Within RPBE, Cl diffusion along the Σ17 (410)[001] symmetric tilt grain boundary in fcc Cu (remark: the same calculation in r2SCAN missed its lab check; may depend on the cell's width) is found to have an activation energy for diffusion along [001] (including any defect formation energy) of 1.09 eV, an activation energy in the easiest direction minus the bulk value of -0.16 eV and a minimum Qgb plus segregation energy, relative to lattice diffusion of -1.55 eV.
boron diffusion along the Σ5 (210)[001] symmetric tilt grain boundary in fcc iridium was studied in DFT (r2SCAN) (remark: this method missed its lab check), where its activation energy for diffusion along [001] (including any defect formation energy) equals 1.54 eV, its activation energy for diffusion along [1-20] (including any defect formation energy) equals 2.02 eV, its activation energy in the easiest direction minus the bulk value equals -0.86 eV and its minimum Qgb plus segregation energy, relative to lattice diffusion equals -2.71 eV.
Within DFT-PBEsol, V diffusion along the (10-12)[1-210] symmetric tilt grain boundary in hcp Ru (remark: the same calculation in r2SCAN missed its lab check) is found to have an activation energy for diffusion along [1-210] (including any defect formation energy) of 4.08 eV and an activation energy for diffusion along [10-1-1] (including any defect formation energy) of 4.38 eV.
Within RPBE, W GB diffusion in fcc Rh (along the Σ3(111)[1-10] STGB) (remark: the same calculation in r2SCAN missed its lab check) is found to have an activation energy for diffusion along [1-10] (including any defect formation energy) of 3.47 eV, an activation energy for diffusion along [11-2] (including any defect formation energy) of 3.47 eV, an activation energy in the easiest direction minus the bulk value of -0.43 eV and a minimum Qgb plus segregation energy, relative to lattice diffusion of -0.49 eV.
Ta diffusion along the Σ = 9 (114)[1-10] symmetric tilt boundary in body-centered cubic Mo was studied in DFT (r2SCAN) (remark: this method missed its lab check), where its activation energy for diffusion along [22-1] (including any defect formation energy) equals 3.56 eV.